Computed values

compound & system & method & remark & result \\
\hline
grain-boundary Ta in fcc Cu, S11 (113)[1$\bar{1}$0] symmetric tilt boundary & one solute per 0.85 nm² of boundary area & r2SCAN & not checked against measurements & surface binding energy of the solute relative to a substitutional site in bulk Cu, negative for binding, for the site inherited from the cleaved boundary 0.94 eV \\
P at the Cu(111)/TiN(111) coincidence interface with N-terminated TiN & areal solute density 1/0.66 nm⁻², commensurate 4:3 surface cells, θ = 30°, ε(TiN) = -2.4%, -2.4% & r2SCAN & not checked against measurements; an idealized interface, with no sites tried inside the TiN & E$_{seg}$^FS, solute from a bulk substitutional site in Cu to the TiN fracture surface (negative = binding) -1.97 eV \\